amorphous InGaZnO4, In atom (with a share of the trapped electrons; neighbours O at 2.16, 2.17, 2.19 and 2.23 Å; nearest metal In at 2.81 Å; 1.52 Å from the defect) at an O vacancy (charge 0; the missing O was bonded to 3 In and 1 Zn; nearest metals In at 1.5 Å, In at 2.0 Å, In at 2.4 Å, Zn at 2.5 Å and Zn at 3.1 Å) | r2SCAN ΔSCF (remark: not checked against measurements; a learned potential made the glass) | In 3d chemical shift in binding energy, referenced to the average of all In sites in the defect-free film: -0.07 eV